First-principles data

r2SCAN+rVV10 predicts that tetragonal Y$_2$Sn$_2$O$_5$S$_2$ (I4/mmm) has a bulk elastic modulus of 137 GPa.
r2SCAN predicts that trigonal CuCrTe$_2$ (P-3m1) has a bulk elastic modulus of 69 GPa.
r2SCAN+U gives orthorhombic Fe$_2$Al$_2$As$_2$O$_9$ (Pbam) a bulk elastic modulus of 100 GPa.
r2SCAN gives rhombohedral Mg$_2$IrTcO$_6$ (R3) a bulk elastic modulus of 207 GPa.